Neutral zirconium on the manganese site in rhombohedral MnV2ZrO6 in R3 (calculated in a cell of 40 atoms) was studied in r2SCAN, where its avg. 1NN radial relaxation around the defect (+ outward, − inward) equals -0.073 Å and its largest displacement magnitude among host-lattice atoms equals 0.094 Å.

A neutral Zr-on-Ti antisite in ZrTiGe2Te2 in P4mm (24-atom cell) was studied in PBEsol, where its avg. 1NN radial relaxation around the defect (+ outward, − inward) equals 0.044 Å and its largest displacement magnitude among host-lattice atoms equals 0.054 Å.

A neutral Nb vacancy (site 2 of 2) in Ti2Nb3CN4 in P-6m2 (40-atom cell) was studied in r2SCAN, where its avg. 1NN radial relaxation around the defect (+ outward, − inward) equals 0.087 Å and its largest displacement magnitude among host-lattice atoms equals 0.477 Å.

A neutral vacant tungsten site (next to 8 W) in cubic VW3 in Fm-3m (calculated in a cell of 32 atoms) was studied in r2SCAN, where its avg. 1NN radial relaxation around the defect (+ outward, − inward) equals -0.063 Å and its largest displacement magnitude among host-lattice atoms equals 0.063 Å.

Within r2SCAN, neutral tin on the copper site (site 3 of 3) in orthorhombic NiAu4Cu3Sn4 in Pmmm (calculated in a cell of 24 atoms) is found to have an avg. 1NN radial relaxation around the defect (+ outward, − inward) of 0.085 Å and a largest displacement magnitude among host-lattice atoms of 0.160 Å.

A neutral vacant indium site in trigonal Ti6In2N in P-3m1 (calculated in a cell of 27 atoms) was studied in r2SCAN, where its avg. 1NN radial relaxation around the defect (+ outward, − inward) equals -0.009 Å and its largest displacement magnitude among host-lattice atoms equals 0.034 Å.

Within r2SCAN, a neutral Zn-on-Cd antisite (site 2 of 2) in MgCd2Zn4S7 in Cm (28-atom cell) is found to have an avg. 1NN radial relaxation around the defect (+ outward, − inward) of -0.164 Å and a largest displacement magnitude among host-lattice atoms of 0.193 Å.

Within r2SCAN, a neutral vacant titanium site (6-fold site) in tetragonal Ti5Pt3 in P-4m2 (calculated in a cell of 32 atoms) (remark: doubtful: the result may have an error that comes from the set-up or the analysis) is found to have an avg. 1NN radial relaxation around the defect (+ outward, − inward) of 0.034 Å.

A neutral La vacancy in LaPt2Zn2 in P4/mmm (30-atom cell) was studied in r2SCAN, where its avg. 1NN radial relaxation around the defect (+ outward, − inward) equals -0.021 Å and its largest displacement magnitude among host-lattice atoms equals 0.151 Å.

Within r2SCAN, a neutral vacant gallium site (5-fold site) in tetragonal La2CuZn4Ga3 in P-4m2 (calculated in a cell of 30 atoms) is found to have an avg. 1NN radial relaxation around the defect (+ outward, − inward) of -0.064 Å and a largest displacement magnitude among host-lattice atoms of 0.267 Å.

A neutral vacant platinum site (4-fold site) in tetragonal Ca2RhPt3Si4 in P-4m2 (calculated in a cell of 40 atoms) was studied in r2SCAN, where its avg. 1NN radial relaxation around the defect (+ outward, − inward) equals -0.117 Å and its largest displacement magnitude among host-lattice atoms equals 0.145 Å.

A neutral vacant titanium site in tetragonal Ti2FeRh5B2 in P4/mbm (calculated in a cell of 40 atoms) was studied in r2SCAN, where its avg. 1NN radial relaxation around the defect (+ outward, − inward) equals 0.004 Å and its largest displacement magnitude among host-lattice atoms equals 0.090 Å.

A neutral vacant oxygen site (site 7 of 8) in triclinic CaV4O8 in P1 (calculated in a cell of 26 atoms) was studied in r2SCAN, where its avg. 1NN radial relaxation around the defect (+ outward, − inward) equals 0.161 Å.

Neutral platinum on the zirconium site in tetragonal ZrPt6Cu in P4/mmm (calculated in a cell of 32 atoms) was studied in r2SCAN, where its avg. 1NN radial relaxation around the defect (+ outward, − inward) equals -0.012 Å and its largest displacement magnitude among host-lattice atoms equals 0.023 Å.

A neutral S-on-Se antisite (site 2 of 3) in TaW3S2Se6 in P-6m2 (48-atom cell) was studied in r2SCAN+D3(BJ), where its avg. 1NN radial relaxation around the defect (+ outward, − inward) equals -0.027 Å and its largest displacement magnitude among host-lattice atoms equals 0.027 Å.

Within r2SCAN, neutral phosphorus on the boron site in orthorhombic Al3BP2As2 in Pmm2 (calculated in a cell of 72 atoms) is found to have an avg. 1NN radial relaxation around the defect (+ outward, − inward) of 0.263 Å and a largest displacement magnitude among host-lattice atoms of 0.291 Å.